LaOs2Si2 (I4/mmm), no spin / r²SCAN / formation energy from the elements -0.8 eV/atom
LaPd2Al3 (P6/mmm, No. 191) / r²SCAN / formation energy from the elements -0.9 eV/atom
NaInCr4Te8 (F-43m, No. 216) / r²SCAN / formation energy from the elements -0.5 eV/atom
Ca2Ni3Sn (P63/mmc, No. 194) / r²SCAN / formation energy from the elements -0.3 eV/atom
Cs2K4Fe2O5 (C2/m, No. 12) / r²SCAN / formation energy from the elements -1.5 eV/atom
RhBi3 (Pnma, No. 62) / PBE / formation energy from the elements -0.1 eV/atom
Ba2CaTeO6 (Fm-3m, No. 225) / r²SCAN / formation energy from the elements -2.6 eV/atom
orthorhombic HgO / rev-vdW-DF2 / formation energy from the elements -0.4 eV/atom [measured: formation enthalpy = -21.7 kcal/mol (montroydite, red form)]